Simulation summary

InGaZnO₄ (amorphous), O atom (bonded to 2 Ga and 1 Zn; to 2 Ga and 2 Zn without the defect; 2.70 Å from the defect) at an O vacancy holding one H (charge +1; as H on metal; the missing O was bonded to 1 In and 2 Ga; nearest metals Ga at 1.9 Å, Ga at 2.1 Å, In at 2.3 Å, Zn at 2.8 Å and Zn at 3.1 Å) | DFT (r2SCAN) (remark: not checked against measurements; a learned potential made the glass; includes a lasting rearrangement of the glass; without the cell's charged background, about 0.2 eV higher per unit of positive charge; with the core hole its sign may differ) | initial-state O 1s binding-energy shift (relative to its element's mean in the defect-free film) -0.39 eV | initial-state O 1s binding-energy shift (relative to the same atom without the defect) -0.29 eV
amorphous SiO2 with 4.1 OH per nm², reaction O-H* + HfCp(NMe2)3 → O-Hf(C5H5)(NMe2)2* + HNMe2 (HfCp(NMe2)3 = (cyclopentadienyl)tris(dimethylamido)hafnium) at a full inhibitor layer of bis(dimethylamino)dimethylsilane (bound by SiMe2(NMe2)2 + H* → SiC4H12N* + C2H7N; 2.1 per nm²), less one molecule per cell,, 1.45 nm² cell, gas at 10 Pa | transition-state theory on r2SCAN+rVV10 (remark: not checked against measurements; one patch of a glass that a learned potential made; the reference layer relaxed to a lower form; the slab has a lower form; with estimated vibrations) | log10 of the net rate per site in s⁻¹, ignoring competing reactions (150 °C) 4.0 | log10 of the net rate per site in s⁻¹, ignoring competing reactions (250 °C) 3.2 | log10 of the net rate per site in s⁻¹, ignoring competing reactions (350 °C) 2.3
monoclinic HfO2 (space group P21/c), S on O's site next to a vacancy of O, charge 0, on the O site with 3 Hf at 2.04 to 2.14 Å, atom: Hf with 5 O at 2.03 to 2.32 Å and 1 S at 2.36 Å, 2.2 Å from the defect | PBEsol ΔSCF on r2SCAN geometries (remark: such values missed their lab check, which had only other elements; the frozen core may make Hf's shifts 10 to 20% too large) | core-level Hf 4f binding-energy shift (relative to the perfect crystal) -0.93 eV
surface reaction CH₂C(CH)CH₂* + O* ⟶ CH₂C(C)CH₂* + OH* on the Ru(101̄1) slab | r2SCAN+rVV10//rev-vdW-DF2 (remark: not checked against measurements) | reaction energy (each species adsorbed separately) -0.05 eV
4H-CSi, interstitial Cl atom (Clᵢ) | hybrid DFT (HSE06) | distance from the Cl atom to its nearest neighbour, C (charge +1) 1.67 Å | distance from the Cl atom to its nearest neighbour, C (charge 0) 1.68 Å | distance from the Cl atom to its nearest neighbour, C (charge -1) 1.69 Å
amorphous In-Ga mixed oxide with a molar In-to-Ga ratio of 3:1, O atom (bonded to 4 In; 3.33 Å from the defect) at interstitial H (charge +1; as a hydroxyl; nearest metals In at 2.4 Å, Ga at 2.7 Å, In at 2.7 Å, In at 2.8 Å and In at 2.9 Å) | HSE06 on r2SCAN geometries (remark: such values missed their lab check; a learned potential made the glass; the sign means little, as η is near 1) | quadrupole coupling C_Q of ¹⁷O 1.89 MHz
clean (100)-oriented TiN surface, reaction [C2H5S]* + Ru(tmm)(CO)3 → [C2H5S]Ru(tmm)(CO)2* + CO (Ru(tmm)(CO)3 = tricarbonyl(trimethylenemethane)ruthenium) at a full inhibitor layer of ethanethiol (bound by EtSH → C2H5S* + ½ H2; 5.0 per nm²), less one molecule per cell,, at a gas pressure of 10 Pa, in a 1.78 nm² simulation cell | transition-state theory on rev-vdW-DF2//r2SCAN+rVV10 (remark: not checked against measurements; an unconfirmed saddle; the separated products may be too high; with estimated vibrations) | log10 of the net rate per site in s⁻¹, ignoring competing reactions (150 °C) -11.2 | log10 of the net rate per site in s⁻¹, ignoring competing reactions (250 °C) -9.5 | log10 of the net rate per site in s⁻¹, ignoring competing reactions (350 °C) -8.3
β-Si3N4(0001) with 6.0 OH and 6.0 NH per nm², tetrakis(dimethylamido)hafnium adsorbed on a full inhibitor layer of (dimethylamino)trimethylsilane (bound by SiMe3(NMe2) + H* → SiC3H9* + C2H7N; 2.0 per nm²), 1.50 nm² cell | transition-state theory on optB88-vdW//r2SCAN+rVV10 (remark: not checked against measurements; the slab has a lower form; with estimated vibrations) | log10 of the rate constant of molecular desorption in s⁻¹ (150 °C) 11.9
Si, interstitial Ir atom (Irᵢ), lowest-energy configuration for each charge state | hybrid DFT (HSE06) | relaxation volume (charge 0) 11.7 Å³ | slope of the formation energy with tensile biaxial strain in the (001) plane (charge 0, minimum over orientations) -104 meV/% | slope of the formation energy with tensile biaxial strain in the (001) plane (charge 0, maximum over orientations) -62 meV/% | slope of the formation energy with tensile strain under uniaxial stress along [110] (charge 0, minimum over orientations) -64 meV/% | slope of the formation energy with tensile strain under uniaxial stress along [110] (charge 0, maximum over orientations) -15 meV/%
OH-terminated amorphous Al₂O₃ (7.2 OH nm⁻²), WF6 adsorbed on a full inhibitor layer of bis(dimethylamino)dimethylsilane (bound by SiMe2(NMe2)2 + H* → SiC4H12N* + C2H7N; 1.8 per nm²), at a gas pressure of 10 Pa, in a 1.11 nm² simulation cell | transition-state theory on HSE06-D3(BJ)//r2SCAN+rVV10 (remark: not checked against measurements; one patch of a glass that a learned potential made; the slab has a lower form; with estimated vibrations) | log10 of the equilibrium fractional coverage by the intact molecule, ignoring reactions (400 °C) -9.5
bare bixbyite-type In₂O₃(111), ligand transfer O* + NbF5 → O-NbF4* + F*, which hands F to a top In atom (originally bonded to 5 O), A = 1.78 nm² per surface cell | ωB97M-V//r2SCAN+rVV10 (remark: not checked against measurements) | adsorption energy before reaction (negative if bound) -2.61 eV | reaction energy (from the separated reactants to the product) -2.22 eV | reaction energy (from the separated reactants to the product, at the best site found) -2.22 eV
(111)-oriented CoSi₂ with a bare surface ending in the atomic planes Si, Co, Si, C atom (bonded to 3 H and N; one of 2 alike) of intact adsorbed SiMe3(NMe2), at a coverage of 0.91/nm² | RPBE ΔSCF on r2SCAN+rVV10 geometries (remark: not checked against measurements) | core-level C 1s binding-energy shift (relative to C bonded to 3 H and N in gaseous SiMe3(NMe2), after adding the adsorbate-free surface's work function) -0.42 eV